Calculated properties

1. Li4Ba3Sn8 in C2/m, r2SCAN structure, axes b < c < a: HSE06 product ρλ of resistivity and mean free path (constant mean free path, from the conductivity's mean over directions) 102 ×10⁻¹⁶ Ω m²
2. La<sub>7</sub>Ni<sub>16</sub> in No. 121, cell and coordinates from the r²SCAN meta-GGA: r2SCAN with spin–orbit coupling product ρλ of resistivity and mean free path (constant mean free path, along a) 34.1 ×10⁻¹⁶ Ω m², product ρλ of resistivity and mean free path (constant mean free path, along c) 31.1 ×10⁻¹⁶ Ω m², product ρλ of resistivity and mean free path (constant mean free path, from the conductivity's mean over directions) 33.1 ×10⁻¹⁶ Ω m²
3. Pd<sub>5</sub>CdSe in No. 123, cell and coordinates from the r²SCAN meta-GGA: LAK product ρλ of resistivity and mean free path (constant mean free path, along a) 23.2 ×10⁻¹⁶ Ω m², product ρλ of resistivity and mean free path (constant mean free path, along c) 24.3 ×10⁻¹⁶ Ω m², product ρλ of resistivity and mean free path (constant mean free path, from the conductivity's mean over directions) 23.5 ×10⁻¹⁶ Ω m²
4. ZrB<sub>12</sub> in No. 225, cell and coordinates from the r²SCAN meta-GGA: LAK product ρλ of resistivity and mean free path (constant mean free path) 13.2 ×10⁻¹⁶ Ω m²